SrLaAgSe3 [Cmcm, #63] | r2SCAN | εs 15.8
KSc2NbO6 [R3, #146], on the lattice of KLu2NbO6 | r2SCAN | εs 24.0
Na2Li2BaP2 [R-3m, #166] | r2SCAN | εs 15.6
Mg3Zn2O5 [C2/m, #12] | PBEsol | εs 15.4
BaSrLuAsO6 [F-43m] | BLYP | εs 33.9
MgY2F8 [C2/m, #12], +3% uniaxial strain along [010] | r2SCAN | εs 8.7
GaN [R3m] | PBEsol | εs 10.5; vs experimental value: GaN (wurtzite, P63mc): static permittivity = 8.9
K3CuAg2C6 [C2/m, #12] | PBEsol (remark: doubtful: it relaxed to a cell whose proportions differ from the given one's by over 8%) | εs 6.1
K3Ag3P2 [R-3m, #166], on the lattice of K3Ag3As2 | PBEsol (remark: doubtful) | εs 15.6
SrZnO2 [R-3m], -2% biaxial strain in the (10-10) plane | r2SCAN | εs 6.3
SrZrGe2O7 [C2] | r2SCAN | εs 12.7
TiGeO4 [I-4m2, #119], -3.6% biaxial strain in the (110) plane | r2SCAN | εs 16.5